Si(111)–CH3, one impact of a neutral 25 eV Ar atom, incident along the surface normal, aim point 0.1 Å from the topmost Si, trajectory 0.96 Å from one H (2.3 Å above the top) and 0.99 Å from another H (2.3 Å above the top), T = 0 K by r2SCAN molecular dynamics (remark: not checked against measurements; a longer run might end differently; one trajectory, not a mean) => number of the slab's bonds left broken (between the atoms that remain, after relaxing) 5, number of new bonds in the slab (between the atoms that remain, after relaxing) 9
bare W(110) surface, one impact of a neutral 25 eV Xe atom, perpendicular incidence, nominal impact point 0.1 Å from the topmost W, incidence axis 0.10 Å from W in the top layer and 1.48 Å from W 2.1 Å below that layer, Ts = 0 K by r2SCAN molecular dynamics (remark: not checked against measurements; one trajectory, not a mean) => number of the slab's bonds left broken 0.00